First-principles data

## amorphous 2:1:3 indium-gallium-zinc oxide, O atom (bonded to 2 In and 2 Zn; 2.63 Å from the defect) at an O vacancy holding two H (charge 0; as two H on metals; the missing O was bonded to 3 In and 1 Zn; nearest metals In at 2.0 Å, In at 2.1 Å, Zn at 2.5 Å, In at 2.6 Å and Zn at 3.2 Å)
r2SCAN meta-GGA results
remark: not checked against measurements; a learned potential made the glass; with the core hole its sign may differ
initial-state O 1s binding-energy shift (relative to its element's mean in the defect-free film): 0.61 eV
initial-state O 1s binding-energy shift (relative to the same atom without the defect): 0.04 eV

## amorphous In-Ga-Zn oxide (In:Ga:Zn = 5:1:3), O atom (bonded to 2 In and 2 Zn; 2.73 Å from the defect) at an O vacancy (charge +2; the missing O was bonded to 2 In and 2 Zn; nearest metals In at 2.3 Å, In at 2.5 Å, Zn at 2.5 Å, Zn at 2.7 Å and Zn at 2.8 Å)
r2SCAN meta-GGA results
remark: not checked against measurements; a learned potential made the glass; includes a lasting rearrangement of the glass; without the cell's charged background, about 0.2 eV higher per unit of positive charge; with the core hole its sign may differ
initial-state O 1s binding-energy shift (relative to its element's mean in the defect-free film): 0.50 eV
initial-state O 1s binding-energy shift (relative to the same atom without the defect): 0.27 eV

## amorphous Ga-Zn oxide (Ga:Zn = 2:1), O atom (bonded to 2 Ga and 1 Zn; 2.98 Å from the defect) at interstitial H (charge -1; as H on metal; nearest metals Ga at 1.6 Å, Zn at 1.8 Å, Ga at 2.9 Å, Ga at 3.2 Å and Zn at 3.2 Å)
r2SCAN meta-GGA results
remark: not checked against measurements; a learned potential made the glass; usually not the lowest form at this charge; without the cell's charged background, about 0.2 eV higher per unit of positive charge; with the core hole its sign may differ
initial-state O 1s binding-energy shift (relative to its element's mean in the defect-free film): 0.11 eV
initial-state O 1s binding-energy shift (relative to the same atom without the defect): -0.23 eV

## amorphous 1:4:1 indium-gallium-zinc oxide, O atom (bonded to 1 In and 2 Ga; 2.43 Å from the defect) at an O vacancy holding two H (charge +2; as one H on metal and a hydroxyl; the missing O was bonded to 2 Ga and 1 Zn; nearest metals Ga at 1.9 Å, Ga at 2.2 Å, Zn at 2.6 Å, Ga at 3.0 Å and Ga at 3.6 Å)
r2SCAN meta-GGA results
remark: not checked against measurements; a learned potential made the glass; without the cell's charged background, about 0.2 eV higher per unit of positive charge; with the core hole its sign may differ
initial-state O 1s binding-energy shift (relative to its element's mean in the defect-free film): 0.52 eV
initial-state O 1s binding-energy shift (relative to the same atom without the defect): 0.62 eV

## a-InGaO (In:Ga = 1:1), O atom (bonded to 1 In and 2 Ga; 3.36 Å from the defect) at interstitial H (charge +1; as a hydroxyl; nearest metals Ga at 2.5 Å, In at 2.7 Å, In at 2.7 Å, Ga at 2.8 Å and In at 3.1 Å)
r2SCAN meta-GGA results
remark: not checked against measurements; a learned potential made the glass; without the cell's charged background, about 0.2 eV higher per unit of positive charge; with the core hole its sign may differ
initial-state O 1s binding-energy shift (relative to its element's mean in the defect-free film): -0.02 eV
initial-state O 1s binding-energy shift (relative to the same atom without the defect): 0.01 eV

## amorphous 3:2:1 indium-gallium-zinc oxide, O atom (bonded to 3 Ga; 2.67 Å from the defect) at interstitial H (charge -1; as H on metal; nearest metals Ga at 1.6 Å, Zn at 1.8 Å, Ga at 2.9 Å, Ga at 3.2 Å and In at 3.4 Å)
r2SCAN meta-GGA results
remark: not checked against measurements; a learned potential made the glass; usually not the lowest form at this charge; without the cell's charged background, about 0.2 eV higher per unit of positive charge; with the core hole its sign may differ
initial-state O 1s binding-energy shift (relative to its element's mean in the defect-free film): 0.15 eV
initial-state O 1s binding-energy shift (relative to the same atom without the defect): -0.18 eV

## amorphous In-Ga oxide (In:Ga = 2:1), O atom (bonded to 2 In and 1 Ga; 2.80 Å from the defect) at an O vacancy (charge 0; the missing O was bonded to 2 In and 2 Ga; nearest metals Ga at 1.6 Å, In at 2.1 Å, Ga at 2.2 Å, In at 2.4 Å and Ga at 3.4 Å)
r2SCAN meta-GGA results
remark: not checked against measurements; a learned potential made the glass; the structure isn't a minimum in HSE06; with the core hole its sign may differ
initial-state O 1s binding-energy shift (relative to its element's mean in the defect-free film): -0.39 eV
initial-state O 1s binding-energy shift (relative to the same atom without the defect): 0.21 eV

## a-InGaO (In:Ga = 1:5), O atom (bonded to 1 In and 2 Ga; 3.62 Å from the defect) at interstitial H (charge -1; as a hydroxyl; nearest metals Ga at 2.4 Å, Ga at 2.6 Å, Ga at 2.7 Å, Ga at 2.7 Å and Ga at 2.8 Å)
r2SCAN meta-GGA results
remark: not checked against measurements; a learned potential made the glass; metals trap two of the electrons, and in HSE06 such forms are almost never as stable as charge +1; without the cell's charged background, about 0.2 eV higher per unit of positive charge; with the core hole its sign may differ
initial-state O 1s binding-energy shift (relative to its element's mean in the defect-free film): 0.12 eV
initial-state O 1s binding-energy shift (relative to the same atom without the defect): 0.13 eV